Crystal, Case, Method, Remark, Result
the reaction Ir(CH2CHCHCH2)Cp(g) + 5/8 CH3OH(g) → Ir(s) + 9/4 CH2CHCHCH2(g) + 5/8 CO(g), -, CCSD(T) with measured sublimation enthalpies, -, ΔrH(298 K) 0.58 eV
H-covered Si(110) with one adatom bound to each topmost Si, "etch step (*Si)(*SiH)2SiH + H2O(g) → (*Si)(*SiH)SiH(OH) + *SiH2 (H2O breaking the Si-Si chain bond), simulation box with 1.25 nm² in-plane area", HSE06-D3(BJ)//r²SCAN+rVV10 with a CCSD(T) cluster correction, not checked against measurements, adsorption energy of the pre-reaction complex (negative if exothermic) -0.11 eV; reaction energy from separated reactants to product 0.23 eV
clean GaAs(110), "reaction Zn(CH3)2(g) → ZnCH3* + CH3* (dissociative adsorption; ZnCH3 goes to the As atom and CH3 to the Ga atom) at two bonded surface atoms (bare Ga and bare As), 1.35 nm² cell", r²SCAN+rVV10, not checked against measurements, precursor-state adsorption energy before reaction (negative = bound) -0.58 eV; reaction energy relative to the separated reactants -1.38 eV
low-density a-InGaZnO4 model with ρ = 5.53 g·cm⁻³, "Zn atom (bonded to 4 O; 3.84 Å from the defect) at an O vacancy holding one H (charge +1; as H on metal; the missing O was bonded to 2 In and 1 Ga; nearest metals In at 2.1 Å, In at 2.2 Å, Ga at 2.9 Å, Zn at 3.8 Å and Zn at 4.1 Å)", r2SCAN, "not checked against measurements; a learned potential made the glass; without the cell's charged background, about 0.2 eV higher per unit of positive charge; with the core hole its sign may differ", "initial-state Zn 1s core-level binding energy shift relative to the Zn average in the defect-free film -0.33 eV; Zn 1s binding energy shift without final-state effects, relative to the same atom in the absence of the defect -0.01 eV"